Simulation summary

Y5Cu4Al (space group P4/mmm), (110) surface, 9.7 Å film; LDA; density of states within about 0.2 eV of the Fermi level: 0.874 states/eV per atom
NbTiO4 (100) (space group Pmma), slab thickness = 5.8 Å; HSE06 (remark: doubtful: it includes the strain energy of another functional's geometry); surface energy: 0.2 J/m2
NbZnF6 (11-20) (space group P312), slab thickness = 12.5 Å; HSE06; density of states within about 0.2 eV of the Fermi level: 0.568 states/eV per atom
Ni5SiSe2 (space group I4/mmm); rVV10; elastic constant C33: 71.65 GPa; elastic constant C44: 30.43 GPa; Poisson's ratio (Hill average): 0.231